Computed values

Task: estimate the DFT (r2SCAN) result for substitutional iridium on the gallium site (Ir_Ga) in CuAu-type In0.5Ga0.5As (In and Ga in alternate (001) planes (the real alloy is mostly random), charge +2, atom: As with 1 Ir at 2.37 Å, 1 Ga at 2.56 Å and 2 In at 2.70 Å, 2.4 Å from the defect).
Answer: net Bader charge on As in the ground state -0.36 e and As Bader charge variation ΔQ with respect to the perfect lattice 0.33 e

Q: What does r2SCAN on r2SCAN+rVV10 geometries give for a surface As atom (bonded to 3 Ga and As; 0.2 Å below the adsorbate-free surface's top heavy atom) beside reacted N2O (split into N2 (with no bond to the surface) and O (on Ga)) on bare GaAs(110) (coverage 0.74 per nm²) (remark: other products may be lower)?
A: The As Bader charge (ground state) is -0.56 e and the Bader charge on As in the core-hole state, including the charge of the hole is -0.66 e.